DFT results

Compound, Symmetry, Method, Remark, Energy of formation [eV/atom]
NbWTiC3, P3m1, HSE, -, 0.03
MgYPtGe2, I-4m2, HSE, -, -0.87
Ga2AlBN4, P3m1, DFT-LDA, -, -0.97
Mg2TiGeSe6, R3, PET-OMAD-S (machine-learned potential), -, -0.80
KYO2, P63/mmc, LAK, doubtful: it includes the strain energy of another functional's geometry, -3.08
Al3InTe4, I-42m, HSE, -, -0.18
Ta2W2MoN5, P3m1, HSE, -, -0.55
BAlPSb, R3m, HSE, doubtful: it includes the strain energy of another functional's geometry, -0.17
TaWNb2P4, Fmm2, HSE, -, -0.99
LiCuGa2S4, I-42m, HSE, -, -0.94
Ba3Eu3Ca2Mg4, I4/mmm, MACE-MPA-0 (machine-learned potential), not the ground state, -0.02
Ta2NbTiS8, Pmm2, DFT-LDA, doubtful: it includes the strain energy of another functional's geometry, -1.21
Y3AlGeO8, Cm, r2SCAN+rVV10, -, -3.09
Ga7P4N3, R3m, WC, doubtful: it includes the strain energy of another functional's geometry, -0.29
GaBNP, P3m1, RPA@r2SCAN, -, -0.13
LiS8, C2/m, rVV10, -, -0.29